Computed values

With RPBE-D3//r²SCAN+rVV10, we obtain for SiF4 adsorbed on bare anatase TiO2(101) (coverage 0.86 per nm², intact) (remark: not checked against measurements; at best metastable, as a reacted form is lower in r2SCAN+rVV10) an E_slab+ads − E_slab − E_ads,free of -0.21 eV.